shorted metal-ferroelectric-metal structure of Pca2_1 Hf0.5Zr0.5O2(001) with Zr-terminated ZrB2(0001) as top and bottom electrodes, 8 cation planes thick, ordered alloy, AlB2-type ZrB2 strained to fit the film, abrupt single-domain model, polarization counted from cubic fluorite, polarized from bottom to top, with one O moved from the film's outermost layer into the electrode at the bottom interface, one per 79 Å², neutral cell / r²SCAN+rVV10 (remark: not checked against measurements; the film became distorted at an interface) / ΔNe (Bader, defect to bottom electrode's own atoms) -0.72 / electron donation from the defect to the top electrode (TE) atoms by Bader partitioning -0.01 / AIM charge of the moved O -1.50 e / depth of the moved O inside the electrode, from its first metal plane 2.96 Å